Computed values

amorphous In-Ga-Zn oxide (In:Ga:Zn = 2:3:1), In atom (bonded to 5 O; 2.89 Å from the defect) at interstitial H (charge +1; as a hydroxyl; nearest metals Ga at 2.3 Å, In at 2.6 Å, In at 2.7 Å, In at 2.9 Å and In at 2.9 Å) by r2SCAN meta-GGA (remark: not checked against measurements; a learned potential made the glass; without the cell's charged background, about 0.2 eV higher per unit of positive charge; with the core hole its sign may differ) => initial-state In 1s core-level binding energy shift relative to the In average in the defect-free film 0.21 eV, initial-state contribution to the In 1s binding energy shift, referenced to the same atom with no defect present 0.06 eV
hydroxylated α-cristobalite SiO2(101) (single silanols, 4.9 OH/nm²), band of the bend of OH bonded to Si (mixed with the Si-O stretch of OH bonded to Si; motion of the slab's own bonds; 2 modes per cell) at the reacting site before the step O-HfI3* + H2O → O-HfI2(OH)* + HI (earlier: HfI4 binds at O-H and loses I as HI), supercell cross-section 1.6 nm² by DFT (PBEsol) (remark: such values missed their lab check in r2SCAN+rVV10) => ω_harm (intensity-weighted mean) 860 1/cm
amorphous multicomponent oxide with In, Ga and Zn cations in a mole ratio of 5:1:6, Zn atom (bonded to 5 O at 1.92 to 2.40 Å), quenched, defect-free, sample ID 7 by HSE06 on r2SCAN geometries (remark: such values missed their lab check; a learned potential made the glass; the sign means little, as η is near 1) => C_Q (e²qQ/h) of ⁶⁷Zn 11.6 MHz
Cl transport along the coincidence interface of Cu(111) with SiO2(0001) (α-quartz, O-terminated), commensurate 4:1 interface supercell, rotated 0°, SiO2 strained 2.8%/2.8% by RPBE (remark: the same calculation in r2SCAN missed its lab check; an idealized interface; may depend on the cell's width) => Cl interstitial(cy) migration barrier along [-101] 1.77 eV, Cl interstitial(cy) migration barrier along [1-21] 1.77 eV
NiSi2 in Fm-3m, cubic, Hf atom occupying a Si lattice site (Hf_Si), chemical potentials bounded by the elemental phases or spontaneous vacancy formation, competing compounds not considered by RPBE on r2SCAN geometries (remark: not checked against measurements) => dissolution energy of Hf from bulk Hf (Ni-rich) -0.37 eV, dissolution energy of Hf from bulk Hf (Si-rich) 0.10 eV
amorphous In-Ga oxide (In:Ga = 1:2), O atom (bonded to 2 In and 1 Ga; 3.34 Å from the defect) at interstitial H (charge -1; as H on metal; nearest metals Ga at 1.7 Å, In at 1.9 Å, Ga at 3.0 Å, Ga at 3.3 Å and In at 3.3 Å) by r2SCAN meta-GGA (remark: not checked against measurements; a learned potential made the glass; usually not the lowest form at this charge; without the cell's charged background, about 0.2 eV higher per unit of positive charge; with the core hole its sign may differ) => initial-state O 1s core-level binding energy shift relative to the O average in the defect-free film -0.21 eV, initial-state contribution to the O 1s binding energy shift, referenced to the same atom with no defect present 0.21 eV
wurtzite GaN in P63mc, Zn on Ga's site next to interstitial F, charge -1, spin 1/2, about Cs symmetry, nucleus: Ga with 4 N at 1.95 to 1.96 Å, 2.68 Å from the atom with the most spin by r2SCAN on HSE06 geometries (remark: the isotropic part lacks core polarization; in a test radical the isotropic part was over 25% off the all-electron value) => isotropic hf interaction constant a of ⁶⁹Ga -27.8 MHz, b(⁶⁹Ga) (axial hf term, A∥ = a + 2b) 0.67 MHz
amorphous In-Ga-Zn oxide (In:Ga:Zn = 10:1:1), In atom (bonded to 5 O; to 7 O without the defect; 2.84 Å from the defect) at interstitial H (charge -1; as H on metal; nearest metals In at 1.9 Å, In at 2.1 Å, Ga at 2.3 Å, Ga at 2.6 Å and In at 2.8 Å) by LAK on r2SCAN geometries (remark: such values missed their lab check, which had only other elements; a learned potential made the glass; usually not the lowest form at this charge) => C_Q (e²qQ/h) of ¹¹⁵In 207 MHz
ZnGaInO4, O knock-on, layered Ga/Zn-ordered phase, b < a < c, coordinated to 1 Ga + 3 In, 182 atoms, T = 0 K, direction about 3° from [100] at 62° to the closest bond, passing 0.9 Å from the In atom 3.9 Å along the path by r2SCAN molecular dynamics => peak kinetic energy of any non-PKA atom (11.9 eV recoil) 0.7 eV, peak kinetic energy of any non-PKA atom (13.1 eV recoil) 1.0 eV
amorphous In-Zn-O with In:Zn = 1:3, Zn atom (with a share of the trapped electrons; neighbours O at 1.97, 2.19 and 2.20 Å; nearest metal Zn at 2.45 Å; 2.84 Å from the defect) at interstitial H (charge -1; as a hydroxyl; nearest metals Zn at 2.5 Å, Zn at 2.6 Å, Zn at 2.7 Å, Zn at 2.7 Å and Zn at 2.8 Å) by r2SCAN meta-GGA (remark: a learned potential made the glass; it may ionize in a larger cell; metals trap two of the electrons, and in HSE06 such forms are almost never as stable as charge +1; includes a lasting rearrangement of the glass) => Δns in the atomic sphere relative to the same atom without the defect 0.05
beta-Ga2O3 in C2/m, monoclinic, Li–Si complex (Li_Ga–Si_Ga), charge state -1, on 4-fold and 6-fold coordinated Ga sites, C1 symmetry by PBEsol at r2SCAN's lattice => mean separation of the defect's silicon atom from 4 neighbouring oxygen atoms 1.656 Å
silicon at a Σ = 19 (331)[1-10] symmetrical tilt boundary in an fcc aluminum bicrystal, A = 0.87 nm² per solute by DFT (PBEsol) (remark: the same calculation in r2SCAN missed its lab check) => segregation energy at the preferred site with respect to the substitutional position in bulk Al (negative = exothermic) -0.26 eV
β-phase Si3N4 (0001) surface functionalized with NH2 at 6.0 groups/nm² and NH at 6.0 groups/nm², etch step (*N)2(*NH)Si(CH3) + HF(g) + H2O(g) → (*N)2(*NH)SiF + CH4(g) + H2O(g) (HF replacing CH3, with H2O as the proton's relay), supercell cross-section 1.50 nm² by r2SCAN+rVV10 (remark: a proton is already shared or passed in the adsorbed state) => zero-point contribution to the activation barrier measured from the adsorbed reactant -0.17 eV, zero-point energy correction to the co-adsorption energy of the two reactant molecules 0.18 eV
Si(111) with every top Si atom bearing a single H, etch step (*Si)SiI3 + I(g) → *Si• + SiI4(g) (I• breaking the last Si-Si back bond; once the site has reacted with 2 HI), 1.15 nm^2 surface supercell by RPBE//r2SCAN+rVV10 (remark: not checked against measurements; other bonds change too; the path was followed in a higher electronic state) => desorption energy of the volatile product -0.32 eV
fluorinated rutile GeO2(110), with 5.6 terminal F and 5.6 bridging F per nm², etch step *GeF + *O + HF(g) + HF(g) → *GeF-F + *O-H + HF(g) (HF splitting its H-F bond over GeF and O, with a second HF as the proton's relay), 1.07 nm² cell by r2SCAN+rVV10 (remark: other bonds change too; sensitive to the slab's thickness) => change in the slab's outward dipole per simulation cell on going from the unreacted surface to the saddle point 0.20 e Å
pristine rutile SnO2(110), reaction Sn* + 4 iPrOH(g) → Sn vacancy holding 4 H + Sn(OiPr)4(g) at a top Sn atom (originally bonded to 5 O), 1.29 nm^2 surface supercell by rev-vdW-DF2//r2SCAN+rVV10 (remark: r2SCAN+rVV10 missed its lab check on which materials etch; sensitive to the slab's thickness) => energy of the overall reaction per atom removed -0.55 eV